Crystal & Symmetry & Case & Functional & Remark & Result & measured \\
\hline
hexagonal InGaO$_{3}$ & #194 & (10$\bar{1}$0) slab, 11.5 Å film & PBE+D3(BJ) & doubtful: it includes the strain energy of another functional's geometry & E$_{surf}$ 1.24 J m-2 & - \\
Li$_{3}$GdAg$_{4}$ & #229 & - & DFT (PBEsol) & - & V/N 18.5 Å3/atom & - \\
TiHf$_{2}$O$_{6}$ & #21 & silver at the hafnium position, 25% Ag & LDA+U & - & total spin magnetic moment of the cell 1 Bohr magnetons; maximum local spin moment 0.238 Bohr magnetons & - \\
PtCuAl$_{4}$ & #123 & (101) slab, 6.7 Å film & r2SCAN meta-GGA & - & mean density of states in a window of roughly ±0.2 eV centred on E$_{F}$ 0.315 states/eV per atom & - \\
CaMn$_{2}$Ge$_{2}$ & #139 & (100) slab, 3.9 Å film & DFT (PBE) & - & vacuum work function 3.64 eV & - \\
SnSiGe$_{2}$O$_{8}$ & #2 & - & DFT-LDA & - & calculated bandgap energy 1.37 eV & - \\
InSn$_{4}$ & #68 & - & DFT-LDA & - & ΔH$_{f}$ 0.05 eV atom⁻¹ & - \\
ordered In$_{0.75}$Ga$_{0.25}$Se & #156 & phosphorus at the selenium position (site 1 of 4), 1 in 16 & PBE+D3(BJ) & doubtful: the moment doesn't fit the electron count, so bands are partly filled on this k-mesh & calculated E$_{LUMO}$ − E$_{HOMO}$ 0.000 eV & - \\
CsLaS$_{2}$ & #166 & - & DFT (PBE) & - & a 4.350 Å; length of lattice vector c 24.21 Å & a = 4.306, c = 24.08 Å (α-NaFeO2 type, X-ray diffraction) \\
zinc zirconate & #161 & - & MACE-MPA-0+D3(BJ) (machine-learned potential) & - & compression modulus 162 GPa & - \\
KCrP$_{2}$S$_{7}$ & #5 & neutral sulfur vacancy (site 4 of 4), 33-atom cell, from the pure elements & DFT (PBEsol) & doubtful: it includes the strain energy of another functional's geometry & formation energy 1.50 eV & - \\
Nb$_{2}$WMo$_{2}$ & #12 & (100) slab, 13.0 Å film & DFT (PBEsol) & - & vacuum work function 3.76 eV & - \\
Zr$_{3}$Ta$_{2}$C$_{5}$ & #166 & - & DFT (PBE) & - & V/N 12.2 Å3/atom & - \\
MgZnSn$_{2}$O$_{6}$ & #146 & - & DFT (PBE) & - & V/N 11.8 Å3/atom & - \\
Zn$_{3}$S$_{2}$Se & #156 & - & DFT (PBEsol) & - & ΔH$_{f}$ -0.76 eV atom⁻¹ & - \\
ordered Sn$_{0.5}$Ge$_{0.5}$O$_{2}$ & #113 & bismuth at the tin position, 1 in 4 & SevenNet-0 (machine-learned potential) & - & substitutional energy 2.68 eV & - \\